According to r2SCAN, a (100)-oriented surface of LiCaBi (Pnma) (3.8 Å thick) has an ionisation energy of 3.05 eV. At the HSE06 level, a (11-20)-oriented surface of BaMnPtO6 (P312) (5.1 Å thick) (remark: doubtful: the cells may be in different spin or electronic states, so their differences needn't come from the stated change) shows an ionisation energy of 7.18 eV. According to r2SCAN, a sheet of MnCr2O8 (P-3) (2 layers) has an ionisation energy of 8.98 eV. According to PBEsol, a (010) film of MgSiPAs (about 8 Å thick ({110} on the underlying tetragonal axes)) has an ionisation energy of 5.22 eV. According to PBEsol, the (10-10) surface of Pb2SnS2Se (P-3m1) (10.9 Å film) has an ionisation energy of 4.70 eV. At the r2SCAN+D4 level, a (001)-oriented surface of silver(I) sulfite (P2_1/c) (4.7 Å thick) shows an ionisation energy of 6.10 eV. According to HSE06, a (100)-oriented surface of CsRb4Br5 (Immm) (9.8 Å thick) has an ionisation energy of 6.21 eV. At the HSE06+D3(BJ) level, a sheet of HfSeTe (Cm) (1 layer) (remark: doubtful: this k-mesh is coarse for a metal) shows an ionisation energy of 5.10 eV.